DFT results

Boltzmann equation in PET-OMat, on a structure that the potential relaxed and DFT didn't gives FeInAlP3O12 in R3c (temperature: 300) a share of the lattice thermal conductivity that is tunnelling between modes at 300 K by the Boltzmann equation in a learned potential of 16.25 %, a share of the heat-carrying phonons' scattering that is by four-phonon collisions at 300 K by the Boltzmann equation in a learned potential of 9.3 %, a free path beyond which half of the heat is carried at 300 K by the Boltzmann equation in a learned potential of 62.9 nm, a lattice thermal conductivity along a at 300 K by the Boltzmann equation in a learned potential of 3.37 W/(m K), a lattice thermal conductivity along b at 300 K by the Boltzmann equation in a learned potential of 3.37 W/(m K) and a lattice thermal conductivity along c at 300 K by the Boltzmann equation in a learned potential of 3.82 W/(m K).